Task: estimate the DFT-PBEsol result for the (101̄0) Nb₂Ni₃Si Laves phase surface (8.3 Å thick).
Answer: D(E) averaged from about 0.2 eV below to about 0.2 eV above EF 1.293 states/eV per atom

Task: estimate the DFT (r2SCAN) result for the (100) surface of LaPdGeN (P4/nmm) (3.9 Å film) (remark: doubtful).
Answer: D(E) averaged from about 0.2 eV below to about 0.2 eV above EF 0.344 states/eV per atom

Task: estimate the rev-vdW-DF2 result for a sheet of WMo2ReS8 (Cm) (1 layer).
Answer: D(E) averaged from about 0.2 eV below to about 0.2 eV above EF 0.577 states/eV per atom

Q: What does DFT (LDA) give for the (110) NiSn₆Bi surface (C2/m) (17.1 Å thick)?
A: The D(E) averaged from about 0.2 eV below to about 0.2 eV above EF is 0.458 states/eV per atom.

Q: What does BEEF-vdW give for a (110) film of MnPtCuAl (about 11 Å thick)?
A: The D(E) averaged from about 0.2 eV below to about 0.2 eV above EF is 0.444 states/eV per atom, the spin polarisation of the electronic states near the Fermi level is -13.87 % and the largest local magnetic moment (spin contribution) is 3.876 μB.

Task: estimate the DFT (r2SCAN) result for the (110) surface of Hf2TaRu (P4/mmm) (6.8 Å film).
Answer: D(E) averaged from about 0.2 eV below to about 0.2 eV above EF 0.943 states/eV per atom

Task: estimate the DFT (r2SCAN) result for the (11-20) surface of MgHf2C (R3m) (6.5 Å film).
Answer: D(E) averaged from about 0.2 eV below to about 0.2 eV above EF 0.626 states/eV per atom

Q: What does DFT-PBEsol give for the (110) Ni₅In₃Sn₂ surface (Cmcm) (7.9 Å thick)?
A: The D(E) averaged from about 0.2 eV below to about 0.2 eV above EF is 0.602 states/eV per atom.

Q: What does WC give for the (110) B2 LaAg surface (8.0 Å thick)?
A: The D(E) averaged from about 0.2 eV below to about 0.2 eV above EF is 1.270 states/eV per atom.

Task: estimate the HSE03 result for the (001) Ta₈Pt surface (Fmmm) (13.6 Å thick).
Answer: D(E) averaged from about 0.2 eV below to about 0.2 eV above EF 0.843 states/eV per atom

Task: estimate the hybrid DFT (HSE06) result for the (100) ZrIn₂Al surface (I4/mmm) (4.1 Å thick) (remark: doubtful).
Answer: D(E) averaged from about 0.2 eV below to about 0.2 eV above EF 0.574 states/eV per atom

Task: estimate the hybrid DFT (HSE06) result for the (110) Fe₃AlSi₂ surface (P4/mmm) (3.9 Å thick).
Answer: D(E) averaged from about 0.2 eV below to about 0.2 eV above EF 0.317 states/eV per atom, spin polarisation of the electronic states near the Fermi level -21.14 % and largest local magnetic moment (spin contribution) 2.813 μB

Q: What does DFT-PBEsol give for Ti₂Se₃ (R3̄c)?
A: The D(E) averaged from about 0.2 eV below to about 0.2 eV above EF is 0.807 states/eV per atom, the G_VRH is 50.07 GPa, the modulus of elasticity (Hill average) is 126.5 GPa, the c11 is 136.1 GPa, the c12 is 49.25 GPa and the c13 is 70.37 GPa.

Task: estimate the TASK result for the (110) Pt₃AgGa₂ surface (P4/mmm) (6.1 Å thick).
Answer: D(E) averaged from about 0.2 eV below to about 0.2 eV above EF 0.272 states/eV per atom

Task: estimate the MS-PBEl result for the (112̄0) Nb₂CSb surface (R3̄m) (9.8 Å thick).
Answer: D(E) averaged from about 0.2 eV below to about 0.2 eV above EF 0.669 states/eV per atom

Task: estimate the DFT-PBEsol result for a thin (010)-oriented layer of LaYIrGa (film thickness ~10 Å, plane indexed on the ordered lattice, In replacing the outermost Ga atoms).
Answer: D(E) averaged from about 0.2 eV below to about 0.2 eV above EF 0.834 states/eV per atom